Ti replacing Zr (Ti_Zr) in monoclinic ZrO2 in P2_1/c (charge -1, spin 1/2, about C1 symmetry, nucleus: Zr with 7 O at 2.08 to 2.27 Å, 3.45 Å from the atom with the most spin) was studied in r2SCAN on HSE06 geometries (remark: hardly checked against measurements for such a metal; the isotropic part is numerically unsure by about 3 MHz; the isotropic part lacks core polarization; in a test radical the isotropic part was over 25% off the all-electron value), where its ⁹¹Zr Fermi contact term A_iso equals -3.20 MHz.